harmonic transition-state theory on RPBE//rev-vdW-DF2 predicts that the surface step AlH(CH3)2(ads) → AlH(CH3)(ads) + CH3(ads) on Al/Ni-terminated NiAl(110) with a preadsorbed CH2CHCH2 coverage of 3.2 nm⁻² (surface cell area 0.94 nm²) (remark: the saddle has no imaginary mode on a rigid slab) has a 200 °C forward rate constant, log10(k/s⁻¹) of 7.9, a 300 °C forward rate constant, log10(k/s⁻¹) of 8.8, a 400 °C forward rate constant, log10(k/s⁻¹) of 9.4, a log10(k_rev/s⁻¹) at 300 °C, per site at unit coverages of 7.7 and a log10 of the reactive sticking probability at 300 °C, assuming no blocking by the layer of -6.9. harmonic transition-state theory on rev-vdW-DF2 gives the reaction Al(acac)(CH3)2* → Al(CH3)2* + acac* on Mo(321) (acac: acetylacetonate) (remark: this method missed its lab check on barriers) a 200 °C forward rate constant, log10(k/s⁻¹) of 12.3, a 300 °C forward rate constant, log10(k/s⁻¹) of 12.4, a 400 °C forward rate constant, log10(k/s⁻¹) of 12.5 and a log10(k_rev/s⁻¹) at 300 °C, per site at unit coverages of 10.9. harmonic transition-state theory on RPBE//rev-vdW-DF2 gives the dissociation of adsorbed AlH(CH3)2 into adsorbed AlH(CH3) and CH3 on the Al-terminated Al3Ta(110) surface precovered with 17.2 aluminum atoms per nm² (surface cell area 1.4 nm²) (remark: the barrier may be too high, as the path starts above the reactants' lowest state) a 200 °C forward rate constant, log10(k/s⁻¹) of 7.3, a 300 °C forward rate constant, log10(k/s⁻¹) of 8.1, a 400 °C forward rate constant, log10(k/s⁻¹) of 8.7 and a log10 of the reaction probability per incident gas molecule at 300 °C of -4.4. harmonic transition-state theory on RPBE//rev-vdW-DF2 gives the loss of one H atom from adsorbed CH2C(O)CHC(CH)O to the Ir(100) surface, leaving CHC(O)CHC(CH)O* and H* a 200 °C forward rate constant, log10(k/s⁻¹) of 8.6, a 300 °C forward rate constant, log10(k/s⁻¹) of 9.4, a 400 °C forward rate constant, log10(k/s⁻¹) of 9.9 and a log10(k_rev/s⁻¹) at 300 °C, per site at unit coverages of 6.8.